{"compound": "LiV2F6", "space_group": "P42/mnm", "method": "r2SCAN+U", "mean atomic volume [Å^3/atom]": 11}
{"compound": "Na2Ba2TeF4", "space_group": "Cmmm, orthorhombic", "method": "hybrid DFT (HSE06)", "calculated band gap [eV]": 3.7}
{"compound": "KNaB2O4", "space_group": "R-3", "method": "DFT (r2SCAN)", "high-frequency relative permittivity": 2.34, "wavenumber of the softest optical phonon [1/cm]": 44, "frequency of the highest optical mode at the Γ point (LO–TO splitting included) [1/cm]": 1560}
{"compound": "BaCdTi2O6", "space_group": "Pmc21", "system": "window: 120 400", "method": "DFT (r2SCAN)", "frequency of the most intense Raman mode in the 120–400 cm⁻¹ range [1/cm]": 320, "dS/dΩ of the strongest Raman line within 120–400 cm⁻¹ [10⁻⁹ per cm and steradian]": 706.9, "combined scattering efficiency of all Raman peaks from 120 to 400 cm⁻¹ (longitudinal optical phonons omitted) [10⁻⁹ per cm and steradian]": 3704.3, "contribution of the strongest Raman mode between 120 and 400 cm⁻¹ to the total peak area above 50 cm⁻¹ (without longitudinal optical modes) [%]": 12, "highest Γ-point phonon frequency without LO–TO splitting [1/cm]": 809}
{"compound": "CsBaSb", "space_group": "P63/mmc, hexagonal", "method": "DFT (r2SCAN)", "ΔH_f [eV per atom]": -1.0}
{"compound": "CuAu-type MgIn", "method": "DFT (r2SCAN)", "net spin moment [Bohr magnetons per atom]": 0.0}
{"compound": "KBP2O7", "space_group": "P-1, triclinic", "method": "r2SCAN+rVV10", "lowest optical phonon frequency at Γ [1/cm]": 60, "frequency of the highest optical mode at the Γ point (LO–TO splitting included) [1/cm]": 1345}
{"compound": "Zr5Pb3Se", "space_group": "P63/mcm, hexagonal", "method": "DFT (r2SCAN)", "ΔH_f [eV per atom]": -0.7}
{"compound": "ThRu2Si2", "space_group": "I4/mmm, tetragonal", "method": "DFT (r2SCAN)", "flat-surface solar absorptance [%]": 51, "Q_LSP (−ε′/ε″) at 633 nm": 0.00, "633 nm reflectivity [%]": 45, "light transmittance τ_v of a layer of thickness 10 nm under daylight illumination [%]": 28, "reflectivity difference ΔR between polarisations at λ = 633 nm [points]": 7, "average interband ε_2 from 800 to 2500 nm": 15.7}
{"compound": "LiAuZn2", "space_group": "Fm-3m", "method": "BEEF-vdW", "net spin moment [Bohr magnetons per atom]": 0.0}
{"compound": "TiSnO4", "space_group": "P2/c, monoclinic", "system": "gap: HSE06, wavelength: 589, thickness: 500", "method": "r2SCAN with independent particles and HSE06's gap, at 589 nm", "n at 589 nm (for ħω < direct E_g)": 2.23, "Δn at 589 nm (for hν < direct E_g)": 0.064}
{"compound": "Na5SiP3", "space_group": "C2/m, monoclinic", "system": "temperature: 300", "method": "Boltzmann equation in PET-MAD, on a structure that the potential relaxed and DFT didn't", "fractional contribution of the wave-like channel to κ_ph at T = 300 K from the BTE using a machine-learning potential (MLP) [%]": 50, "four-phonon scattering rate normalized to the total rate for heat-carrying phonons at 300 K (BTE with MLP force constants) [%]": 14, "MLIP-BTE mean free path Λ_50 at 50% thermal conductivity accumulation at 300 K [nm]": 2.4}